DFT results

DFT (r2SCAN) predicts that Gd3BiRu4O14 [R-3m, No. 166] has a mean Bader basin volume V_Bader of Gd of 14.0 Å^3, a mean Bader basin volume V_Bader of Bi of 16.3 Å^3, a mean Bader basin volume V_Bader of Ru of 11.1 Å^3 and a mean Bader basin volume V_Bader of O of 11.9 Å^3.
DFT (r2SCAN) predicts that RbPbGaF6 [P312, No. 149] has a mean Bader basin volume V_Bader of Rb of 28.1 Å^3, a mean Bader basin volume V_Bader of Pb of 23.6 Å^3, a mean Bader basin volume V_Bader of Ga of 6.5 Å^3 and a mean Bader basin volume V_Bader of F of 17.1 Å^3.
r2SCAN+rVV10 gives Sr5Ga2As6 [Pbam, No. 55] a mean Bader basin volume V_Bader of Sr of 19.4 Å^3, a mean Bader basin volume V_Bader of Ga of 18.5 Å^3 and a mean Bader basin volume V_Bader of As of 36.0 Å^3.
r2SCAN+rVV10 predicts that Ba4GaBi8 [Pmm2, No. 25] has a mean Bader basin volume V_Bader of Ba of 29.1 Å^3, a mean Bader basin volume V_Bader of Ga of 22.7 Å^3 and a mean Bader basin volume V_Bader of Bi of 40.5 Å^3.
DFT (r2SCAN) predicts that NdPd2As2 [I4/mmm, No. 139] has a mean Bader basin volume V_Bader of Nd of 20.1 Å^3, a mean Bader basin volume V_Bader of Pd of 18.2 Å^3 and a mean Bader basin volume V_Bader of As of 19.5 Å^3.
DFT (r2SCAN) gives Ca3C3Te [P-6m2, No. 187] a mean Bader basin volume V_Bader of Ca of 14.2 Å^3, a mean Bader basin volume V_Bader of C of 18.5 Å^3 and a mean Bader basin volume V_Bader of Te of 45.1 Å^3.
DFT (r2SCAN) gives Mg(NO3)2 [Pa-3, No. 205] a mean Bader basin volume V_Bader of Mg of 4.9 Å^3, a mean Bader basin volume V_Bader of N of 5.7 Å^3 and a mean Bader basin volume V_Bader of O of 14.5 Å^3.
r2SCAN+rVV10 gives C10H14O3 [P21, No. 4] a mean Bader basin volume V_Bader of C of 7.9 Å^3, a mean Bader basin volume V_Bader of H of 6.3 Å^3 and a mean Bader basin volume V_Bader of O of 15.5 Å^3.